ruthenium grain-boundary diffusion along the CSL Σ5 (310)[001] symmetric tilt boundary in face-centred cubic copper
functional: RPBE
remark: the same calculation in r2SCAN missed its lab check
energy of the substitutional Ru above the most stable state of Ru there: 0.00 eV
energy of the pair of substitutional Ru and a vacancy on Cu sites above the most stable state of Ru there: 0.58 eV
energy of the Ru interstitial or interstitialcy above the most stable state of Ru there: 0.30 eV

Ru diffusion in Mo (bulk)
functional: GGA-PBEsol
remark: the same calculation in r2SCAN missed its lab check
energy of the substitutional Ru above the most stable state of Ru there: 0.00 eV
energy of the pair of substitutional Ru and a vacancy on Mo sites above the most stable state of Ru there: 2.63 eV